Simulation summary

Within HSE06+D3(BJ), ZrTe2 [#166] (uniaxially strained by +2.4% along [11-20]) is found to have a volume of 29.5 Å³/atom.
Cs3F2Br [#164] was studied in LDA (remark: doubtful: it includes the strain energy of another functional's geometry), where its energy of formation equals -2.52 eV/atom.
Cu2LaSiAs [#107] was studied in HSE06 (remark: doubtful: it includes the strain energy of another functional's geometry), where its energy of formation equals -0.71 eV/atom.
Within PET-MAD-S 1.6 (machine-learned potential), Tl5Cl2Br3 [C2/m] is found to have an energy of formation of -1.13 eV/atom.
ordered Ba0.5Sr0.5F [#166] (ε_biax = -1.5% in the (0001) plane) was studied in BLYP, where its volume equals 29.0 Å³/atom.
Within GAM, W3TiB4 [#25] is found to have an energy of formation of -0.85 eV/atom.
In experiments on Cd0.75Hg0.25Te (alloy, F-43m), the optical gap is 1.15 eV (film, electrodeposited as x = 0.72, annealed at 300 C with Hg loss, optical absorption). Within HSE06, Cd3HgTe4 [R3m] (at 0.5 GPa) is found to have a calculated smallest direct gap of 0.951 eV.
SrBa2O3 [#164] was studied in HSE06+BSE, where its refractive index at 589 nm with excitons equals 2.098.
IrBaSiO6 [#149] (uniaxially strained by -2% along [11-20]) was studied in HSE03, where its net moment equals 0.33 μB/atom.
Within r2SCAN, CoBaAsO6 [#149] is found to have a net moment of 0.22 μB/atom.
Within LDA, Zn3BeS4 [#215] (under uniaxial strain of +1.6% in the [001] direction, other dimensions fixed) is found to have a calculated smallest direct gap of 2.736 eV.
Cd3Zn3SeTe5 [P3m1] was studied in Stillinger-Weber (force field), where its volume equals 30.0 Å³/atom.
MgIrCu2 [P4/mmm] was studied in PBEsol, where its volume equals 13.2 Å³/atom.
CaCsP [#129] (ε_biax = +0.5% in the (001) plane) was studied in PBEsol, where its energy relative to the unstrained cell equals 0.231 meV/atom and its mean in-plane stress, positive in tension equals 0.222 GPa.
cubic CaZrF6 [Fm-3m] was studied in DD-r²SCANH, where its calculated smallest direct gap equals 13.70 eV.
Rh6AlHf2Sc3 [#71] (ε_biax = -2.4% in the (010) plane) was studied in r²SCAN+SOC, where its volume equals 16.2 Å³/atom.